Simulation summary

At the r2SCAN+rVV10 level, the etch step (*CH2)SiF(CH3)2 + HF(g) + H2O(g) → *CH3 + H2O(g) + SiF2(CH3)2(g) (HF breaking the last Si-C back bond, with H2O as the proton's relay) on α-cristobalite SiO2(101) with 4.9 single silanols per nm² (1.63 nm² cell) (remark: charges from the smooth valence density) shows a Bader charge of the reacting C atom at the transition state of -1.33 e, a Bader charge of the reacting Si atom at the transition state of 2.95 e, a Bader charge of the reacting F atom at the transition state of -0.88 e and a Bader charge of the reacting O atom at the transition state of -1.26 e.